First-principles data

According to TASK, an N dangling bond (backed by two Si) near the interface of Si3N4 on Si(001) (0.1 Å into the amorphous Si3N4 from interface 2) (remark: one site in one model; one charge is only metastable; the glass itself may hold the carrier; the same calculation in HSE06 missed its lab check) has a thermodynamic transition level ε(0/-1) relative to the Si valence band maximum of -0.08 eV.
According to r2SCAN+rVV10, polar orthorhombic (Pca2_1) HfO2, Sc on 6.25% of cation sites, compensating O vacancies on 1.56% of O sites, uncompensated O vacancies on 1.56% of O sites (stress-free, one quasi-random Hf30Sc2O62 cell, single domain, axis 1 the long one and 3 along the polarization as counted from fluorite) has a clamped-ion piezoelectric coefficient e33 of 0.58 C/m2, an e33 − e33^(0), with e33^(0) the clamped-ion term of -1.93 C/m2 and a clamped-ion component C33 of the elastic tensor of 442 GPa.
At the transition-state theory on rev-vdW-DF2//r2SCAN+rVV10 level, the reaction O-H* + Ru(EtCp)2 → O-Ru(EtCp)* + EtCpH (Ru(EtCp)2 = bis(ethylcyclopentadienyl)ruthenium) at a full inhibitor layer of butyl(dimethylamino)dimethylsilane (bound by SiMe2(nBu)(NMe2) + H* → SiC6H15* + C2H7N; 2.1 per nm²) on amorphous SiO2 with 4.1 OH/nm² (1.45 nm² cell, gas at 10 Pa) (remark: not checked against measurements; one patch of a glass that a learned potential made; the separated products may be too high; the slab has a lower form; with estimated vibrations) shows an EA (Arrhenius) for volatile product desorption at 250 °C of 0.70 eV and a log10 of the rate coefficient for desorption of the gaseous product in s⁻¹ at 250 °C of 11.0.
At the r2SCAN on HSE06 geometries level, a silicon substitutional on hafnium (Si_Hf) in monoclinic HfO2 in P2_1/c (charge -1, spin 1/2, about C1 symmetry, nucleus: O with 3 Hf at 2.07 to 2.13 Å, 2.76 Å from the atom with the most spin) shows a nuclear quadrupole coupling constant of ¹⁷O of 0.89 MHz and an integrated spin magnetization in the atom's Voronoi volume of 0.050 electrons.
At the RPBE on PBEsol geometries level, 1/2⟨111⟩ edge dislocation with an Mo interstitial in Mo in Im-3m (Burgers vector 1/2⟨111⟩, line along ⟨112⟩, glide plane (110), one defect per 7.7 Å of line) (remark: the same calculation in r2SCAN missed its lab check in other metals; may not be converged with the cell's size) shows a segregation energy to the dislocation, sign chosen so that positive means attraction of 6.25 eV.
According to RPBE//r2SCAN+rVV10, the ligand transfer F* + AlCl(CH3)2 → Cl* + AlF(CH3)2, which hands Cl to a top Al atom (originally bonded to 6 F) on α-AlF3(01-12) at its sixfold site (1.92 nm² cell) (remark: not checked against measurements) has a ΔE_ads before reaction (negative if bound) of -1.13 eV, an energy change of reaction, separated reactants to products after desorption of 0.21 eV, a reaction energy from the separated reactants to the adsorbed products, before desorption of -1.33 eV and a ΔE_des of the gaseous product of 1.54 eV.
At the r2SCAN molecular dynamics level, one impact of a neutral 25 eV Ne atom on clean (111)-oriented copper surface (incident along the normal, aimed at a point 0.1 Å from the highest Cu atom, on a line that passes 0.10 Å from Cu at the top and 1.36 Å from Cu 2.1 Å below the top, slab at 0 K, depths below the host's highest atom, negative above it) (remark: the pseudopotentials make the closest collision's repulsion too low; one trajectory, not a mean) shows a total kinetic energy of the slab atoms after 30.9 fs of 12.60 eV, a total kinetic energy of the slab atoms after 38.2 fs of 7.98 eV, a total kinetic energy of the slab atoms after 45.5 fs of 9.78 eV, a total kinetic energy of the slab atoms after 87.6 fs of 7.88 eV and a total kinetic energy of the slab atoms after 169.9 fs of 4.78 eV.
At the a collision-limit estimate on CCSD(T)//PBE0-D3(BJ) with Lindemann falloff level, the gas-phase reaction CH3NC(CH3)NCH2 → CH3C(N)NCH2 + CH3 (remark: not checked against measurements) shows a lg(k_upper / s⁻¹) at 300 °C, 100 Pa of N2 of -9.7.